Computed values

aqueous cleavage of the Si-B bond of SiH2(OH)-BH3⁻ (a cluster model of boron-doped silicon) by F⁻, explicit solvation by 3 extra waters, 1 molar etchant, direct channel, not via an adduct; PBE0-D3(BJ)/SMD//B3LYP-D4 (remark: this method missed its lab check; the change with temperature is unreliable; continuum solvation is poor at so high a charge); log10 of the reaction rate per bond in 1/s from the Eyring equation at 80 °C with 1 M etchant -10.6
cleavage of the Si–N bond of the silicon nitride cluster model Si(NH2)3-NHSiH3 by H3PO4 in aqueous solution, 1 M etchant, 3 more waters treated explicitly, associative channel; LC-ωPBE-D3(BJ)/SMD//B3LYP-D4 (remark: this method missed its lab check; the change with temperature is unreliable; probably overstates the barrier, as another protonated group would leave first; ωB97M-V's Si-N barriers are far below those from measured etch rates); log10 of the reaction rate per bond in 1/s from the Eyring equation at 80 °C with 1 M etchant 5.7; log10 of the reaction rate per bond in 1/s from the Eyring equation at 160 °C with 1 M etchant 6.9
the aqueous oxidation of the Si-Ge bond of SiH(SiH3)2-GeH3 (a cluster model of SiGe) by peracetic acid, 3 further explicit waters, etchant at 1 mol/L, one-step oxidation; PBE0-D3(BJ)/SMD//B3LYP-D4 (remark: this method missed its lab check; the change with temperature is unreliable; ωB97M-V's barriers for Ge and SiGe are far above those from measured etch rates); log10 of the reaction rate per bond in 1/s from the Eyring equation at 80 °C with 1 M etchant -5.6
aqueous cleavage of the Si-N bond of SiCl(OH)2-NHSiH3 (a cluster model of nitride with leftover Cl) by HF with H3O⁺, associative route in 1 M pre-associated etchant with 3 extra explicit solvent waters; ωB97M-V/C-PCM//B3LYP-D4 (remark: this method missed its lab check; the change with temperature is unreliable; ωB97M-V's Si-N barriers are far below those from measured etch rates); base-10 logarithm of the per-bond Eyring rate in s⁻¹ at 80 °C and a pre-associated etchant concentration of 1 mol L⁻¹ 5.7
aqueous cleavage of the Si-O bond of Si(OH)2-O in the ring Si(OH)2O(SiH2O)4 (a cluster model of SiO2) by HF2⁻, 1 M etchant, 3 more waters treated explicitly, associative channel; PBE0-D3(BJ)/SMD//B3LYP-D4 (remark: this method missed its lab check; the change with temperature is unreliable); log10 of the reaction rate per bond in 1/s from the Eyring equation at 80 °C with 1 M etchant 3.3
the aqueous cleavage of the Si-O bond of Si(OSi(OH)3)(OH)2-OSi(OH)3 (a cluster model of SiO2) by acid hydrolysis with H3O⁺, 3 further explicit waters, etchant at 1 mol/L, associative path; PBE0-D3(BJ)/SMD//B3LYP-D4 (remark: this method missed its lab check; the change with temperature is unreliable; probably too high, as the hydronium must stay beside the bond); log10 of the reaction rate per bond in 1/s from the Eyring equation at 80 °C with 1 M etchant -0.8; log10 of the reaction rate per bond in 1/s from the Eyring equation at 160 °C with 1 M etchant -0.3
the aqueous cleavage of the Si-O bond of Si(NHSiH3)(OSiH3)(OH)-OSiH3 (a cluster model of silicon oxynitride) by HF2⁻, 3 further explicit waters, etchant at 1 mol/L, associative path; LC-ωPBE-D3(BJ)/SMD//B3LYP-D4 (remark: this method missed its lab check; the change with temperature is unreliable); log10 of the reaction rate per bond in 1/s from the Eyring equation at 80 °C with 1 M etchant 3.7
the aqueous oxidation of the Si-Ge bond of SiH2(GeH3)-GeH3 (a cluster model of SiGe) by H2O2 with HCl, 3 further explicit waters, etchant at 1 mol/L, its parts already together, one-step oxidation; r²SCAN-D4/SMD//B3LYP-D4 (remark: this method missed its lab check; the change with temperature is unreliable; ωB97M-V's barriers for Ge and SiGe are far above those from measured etch rates); base-10 logarithm of the per-bond Eyring rate in s⁻¹ at 80 °C and a pre-associated etchant concentration of 1 mol L⁻¹ -1.2
scission of the Si-N bond of SiF3-NHSi(OH)3 (a Si3N4 model cluster) by OH⁻ in aqueous solution, 1 M etchant, 3 more waters treated explicitly, associative channel; PBE0-D3(BJ)/SMD//B3LYP-D4 (remark: this method missed its lab check; the change with temperature is unreliable; ωB97M-V's Si-N barriers are far below those from measured etch rates); log10 of the reaction rate per bond in 1/s from the Eyring equation at 80 °C with 1 M etchant 3.5
attack of two HF molecules in water that cleaves the Ge–Si bond of Ge(SiH3)(OH)2-SiH3 (a molecular model of SiGe), direct mechanism with no adduct intermediate, 3 additional explicit waters, preformed etchant complex at 1 mol/L; LC-ωPBE-D3(BJ)/SMD//B3LYP-D4 (remark: this method missed its lab check; the change with temperature is unreliable; ωB97M-V's barriers for Ge and SiGe are far above those from measured etch rates); base-10 logarithm of the per-bond Eyring rate in s⁻¹ at 80 °C and a pre-associated etchant concentration of 1 mol L⁻¹ -13.4
GaF2(H2O)–OGa(OH)2(H2O) + H2O (aqueous Ga–O cleavage, Ga2O3 cluster model), hydrolysis in pure water, 3 additional explicit water molecules; PBE0-D3(BJ)/SMD//B3LYP-D4 (remark: this method missed its lab check; the change with temperature is unreliable; the metal has fewer neighbors than in many solids, so may react far more easily than its film; the metal may hold too few waters; ωB97M-V's barriers on metals are below measured ones; forms with a further bridge, which can be much lower, were left out); log10 of the per-bond transition state theory rate in s⁻¹ at 80 °C in pure H2O 8.0; log10 of the per-bond transition state theory rate in s⁻¹ at 160 °C in pure H2O 7.9
aqueous oxidation of the Si-H bond of Si(AsH2)(SiH3)(OH)-H (a cluster model of silicon with arsenic) by peracetic acid, 3 additional explicit water molecules, 1 M etchant, single-step oxidation; r²SCAN-D4/SMD//B3LYP-D4 (remark: this method missed its lab check; the change with temperature is unreliable); log10 of the reaction rate per bond in 1/s from the Eyring equation at 80 °C with 1 M etchant 2.2